Computed values

bare Si(001)-2×1 surface with one Ga atom occupying the closest equivalent top-layer position that has no bond to the site, reaction PH3(g) → PH2* + H* (dissociative adsorption) at the two atoms of one dimer (bare Si and bare Si), lateral cell area of 2.36 nm² by HSE06-D3(BJ)//r2SCAN+rVV10 (remark: r2SCAN+rVV10 missed its lab check on barriers; the adsorbed state is at another site) -> activation barrier (from the adsorbed state) 0.87 eV
an adlayer of MeCp on Pt(111), 1.69 nm² cell by r2SCAN+rVV10//rev-vdW-DF2 (remark: not checked against measurements) -> mean formation energy per adsorbate (0.6 per nm², against CH4(g) and H2(g)) 4.70 eV, mean formation energy per adsorbate (1.2 per nm², against CH4(g) and H2(g)) 4.86 eV, mean formation energy per adsorbate (1.8 per nm², against CH4(g) and H2(g)) 4.91 eV, mean formation energy per adsorbate (2.4 per nm², against CH4(g) and H2(g)) 5.02 eV, mean formation energy per adsorbate (3.0 per nm², against CH4(g) and H2(g)) 5.58 eV, mean formation energy per adsorbate (4.1 per nm², against CH4(g) and H2(g)) 6.39 eV
antiparallel bilayer of boron phosphide on MoS2 sliding from AbA Ba to AbA Cb stacking, bottom-up stacking notation, uppercase anions, strained into a commensurate 1×1 cell by rev-vdW-DF2 (remark: not checked against measurements; sensitive to the choice of valence shells) -> interlayer binding energy (in AbA Cb stacking) 22.98 meV/Å², sliding barrier (out of AbA Cb stacking) 28.87 meV per unit cell, sliding barrier per area (out of AbA Cb stacking) 3.281 meV/Å², sliding barrier (out of AbA Ba stacking) 0.32 meV per unit cell, peak interlayer shear stress (out of AbA Cb stacking) 607 MPa
a-InGaZnO (In:Ga:Zn = 2:3:1), O atom (bonded to 2 Ga and 1 Zn; 3.41 Å from the defect) at an O vacancy (charge +2; the missing O was bonded to 1 In, 2 Ga and 1 Zn; nearest metals Ga at 1.9 Å, Ga at 2.2 Å, Zn at 2.3 Å, In at 2.7 Å and Ga at 3.0 Å) by HSE06 on r2SCAN geometries (remark: such values missed their lab check; a learned potential made the glass) -> quadrupole coupling C_Q of ¹⁷O 4.85 MHz
4H-silicon carbide (space group P63mc), gold incorporated on the silicon sublattice, 4H phase, 1×10²⁰ defects/cm³ on Si h sites, -1 charge state, spin moment 2 μB each, excluding scattering by free carriers, isotropic average by HSE06 (partly with r2SCAN force constants) + T-matrix and Boltzmann transport (remark: the same calculation in r2SCAN missed its lab check on dopants that give free carriers; the defect's scattering is probably a little low; leaves out scattering by the defect's spin or reorientation; from a small supercell, whose images affect the defect strongly; the force constants are rough) -> reduction of the lattice thermal conductivity at 300 K 78 %, added thermal resistivity at 300 K 7.6 m K/kW
non-crystalline In-Ga oxide of metal composition In:Ga = 2:1, O atom (bonded to 4 In at 2.13 to 2.31 Å), quenched sample no. 1, free of defects by r2SCAN (remark: such values missed their lab check; a learned potential made the glass) -> quadrupole coupling C_Q of ¹⁷O -2.74 MHz, field-gradient asymmetry η 0.73
amorphous InGaZnO4 (cooled at 3 K/ps), Ga atom (neighbours O at 1.82, 1.85, 1.85 and 1.88 Å; nearest metal Zn at 2.85 Å), defect-free, quenched sample 5 by r2SCAN (remark: not checked against measurements; a learned potential made the glass) -> initial-state Ga 1s binding-energy shift (relative to its element's mean in the defect-free film) 0.00 eV
NH decomposition (NH* → H* + N*) over Ru(0001) already covered by 9.8 NH per nm², lateral cell area: 1.02 nm² by harmonic transition-state theory on RPBE//rev-vdW-DF2 (remark: the layer rearranges into a higher form than its reference, and a lower one may exist) -> log10 of the forward rate constant in s⁻¹ (200 °C) 2.5, log10 of the forward rate constant in s⁻¹ (300 °C) 4.4, log10 of the forward rate constant in s⁻¹ (400 °C) 5.8, log10 of the backward rate constant in s⁻¹ (300 °C, per site at unit coverages) 6.9
dried amorphous SiO2, with strained, exposed Si and 1.4 free OH per nm², C atom (bonded to 3 H and C) of intact adsorbed MeCHO, coverage 0.69 per nm² by r2SCAN on r2SCAN+rVV10 geometries (remark: one small patch, and a learned potential made the glass; the surface is metastable, as it has a lower form; at best metastable, as a reacted form is lower; less sure, as electrons probably drifted into a level that the hole pulls down) -> Bader charge of C (with the core hole, counting its charge) -1.18 e, adsorbate's gain of Bader electrons with the core hole (which overstates the charge transfer) 0.14
free-standing (100) slab of monoclinic (P21/c) HfO2 with 6 cation layers, uncovered surfaces, 1×2 periodic cell by r2SCAN+rVV10 (remark: the same calculation in HSE06 missed its lab check; the k-mesh can miss a band edge) -> ionisation energy (from the bulk band edge, mean of both faces) 7.93 eV
β-Ga2O3 (space group C2/m) doped with 6.3×10²⁰ cm⁻³ W substituting for 1.67% of the Ga, r2SCAN cell dimensions of the dopant-free crystal, periodic neutral dopants on 6-coordinate sites with O ligands, local point group m, spin-orbit effects excluded by r2SCAN (remark: not checked against measurements; dopant states pin the Fermi level, so the carrier count is an estimate) -> shift of the valence band edge on doping (aligned at the host's cores) -0.020 eV, spectral weight kept by the valence band edge 99 %, share of the valence band edge on W 0.0 %, spin splitting of the valence band edge (minority minus majority) 0.006 eV, shift of the conduction band edge on doping (aligned at the host's cores) 0.043 eV, spectral weight kept by the conduction band edge 86 %
zinc oxide (ZnO), interstitial nickel atom by r2SCAN (remark: a lower state may be missing) -> unpaired electrons (charge +2) 2, unpaired electrons (charge +1) 1, unpaired electrons (charge 0) 0.0, local moment on the Ni atom (charge +2, in its PAW sphere) 1.57 μB, local moment on the Ni atom (charge +1, in its PAW sphere) 0.88 μB
vanadium nitride (VN) (space group P-6m2), interstitial cobalt atom by RPBE on r2SCAN geometries (remark: not checked against measurements) -> solution energy (against bulk Co) 6.97 eV
gas-phase dissociation MeSO3H → CH3SO2 + OH, parent molecule: methanesulfonic acid by ωB97M-V//ωB97X-D3(BJ) (remark: not checked against measurements) -> bond dissociation energy at 0 K 3.75 eV
CH2C(CH)OH* → CH2C(CH)O* + H* on Rh(111) by RPBE//rev-vdW-DF2 -> activation barrier from the adsorbed reactant 1.00 eV
atomic Co adsorbed on Co/Si-terminated CoSi2(110) by rev-vdW-DF2 (remark: this method missed its lab check) -> formation energy (against Co(s)) -1.18 eV
an extra Ru atom in amorphous La2Si2O7, mean over cells' lowest sites by DD-PBE0 on r2SCAN geometries (remark: not checked against measurements; a learned potential made the glass) -> transition level above valence band (+4/+3) 2.24 eV, transition level above valence band (+3/+2) 3.04 eV, transition level above valence band (+2/+1) 4.12 eV, transition level above valence band (+1/0) 4.52 eV, transition level above valence band (0/-1) 5.24 eV
gallium nitride (GaN) (space group P63mc), (11-20) face, WZ, relaxed 1×1 slab, 19.1 Å thick, layer spacing at cut 1.59 Å, both faces Ga–N terminated, Ga at 0.21 Å below the outermost atom by r2SCAN -> outward displacement from the bulk site -0.21 Å, lateral displacement from the bulk site 0.23 Å, Bader charge 1.52 e, shortest Ga-N distance 1.835 Å
MgZn2-type ScOs2 by TASK (remark: not checked against measurements) -> ballistic conductance per area (across the (0001) plane) 0.952 ×10¹⁵ S/m², ballistic conductance per area (across the (10-10) plane) 0.465 ×10¹⁵ S/m², ballistic conductance per area (across the (11-20) plane) 0.475 ×10¹⁵ S/m², ballistic conductance per area (across the (10-11) plane) 0.662 ×10¹⁵ S/m², ballistic conductance per area (mean over all planes) 0.690 ×10¹⁵ S/m²
diamond cubic Si (space group Fd-3m), Se on Si's site next to Se on Si's site, net spin 1 μB at charge +1 and 0 μB at charge 0 by HISS + one-dimensional multiphonon theory with HSE06 coupling (remark: depends on the cell's size; from an extrapolated curve; other routes probably dominate; such values missed their lab check badly, and real capture can be far faster) -> direct multiphonon capture cross-section at 300 K (electron capture at charge +1) 1.3e-15 cm²
platinum cluster containing 4 atoms, supported on copper(100), most stable isomer lying flat on the surface by r2SCAN+rVV10 -> shortest Pt-Pt distance within the cluster 2.56 Å, shortest distance to a surface Cu atom 2.44 Å, net Bader charge on the cluster -1.60 e, net Hirshfeld spin moment on the cluster 0.0 μB, adhesion energy against the free cluster frozen in this shape (positive if bound) 14.20 eV
polar orthorhombic (space group No. 29) Hf0.5Zr0.5O2 co-substituted with Al (3.12% of cation sites) and Ga (3.12% of cation sites) plus compensating O-site vacancies (1.56% of O sites), mechanically free, single Hf15Zr15AlGaO63 SQS, monodomain, long axis as 1, polarization as 3, sign of P taken from the fluorite reference by r2SCAN+rVV10 (remark: not checked against measurements) -> piezoelectric constant d33 -2.0 pm/V, piezoelectric constant d31 -4.4 pm/V, piezoelectric constant d32 -2.4 pm/V, piezoelectric constant d15 -5.3 pm/V, piezoelectric constant d24 15.3 pm/V, piezoelectric constant d33,f of a clamped film (along c) -3.91 pm/V
ordered Hf0.5Zr0.5O2 (space group Pc), oxygen vacancy, O position, neighbour shell 2 Hf + 2 Zr averaging 2.19 Å, spin moment 1 μB at q = -1, 0 μB at q = -2 by r2SCAN (remark: one charge would lose its carrier to a band; the host also self-traps holes; such energies were too low in their lab check) -> vertical emission energy if radiative (hole capture at charge -2) 3.80 eV
iron adatom on a free-standing trigonal-prismatic (2H) MoS2 monolayer by HSE06 (remark: the carrier is lower when delocalised; such values missed their lab check) -> transition level above valence band (0/-1) 2.69 eV, transition level below conduction band (0/-1) -0.47 eV, transition level relative to the vacuum level (0/-1) -3.69 eV